At the r²SCAN+SOC level, a neutral Sc vacancy (V_Sc) in cubic ScZrZn2 (Fm-3m) (32-atom supercell, referenced to the pure elements) shows a formation energy of 2.55 eV. At the r²SCAN+rVV10 level, tetragonal MoRu3Si2 (P4/mmm) shows a density of states within about 0.2 eV of the Fermi level of 0.369 states/eV per atom. According to r²SCAN+D3(BJ), a freestanding sheet of triclinic PdSe6I2 (P-1) (2-layer slab) has an electron affinity of 4.69 eV. At the BEEF-vdW level, a (10-10)-oriented hexagonal TiPd2In surface (P63/mmc) (11.4 Å thin film) shows a work function of 4.68 eV.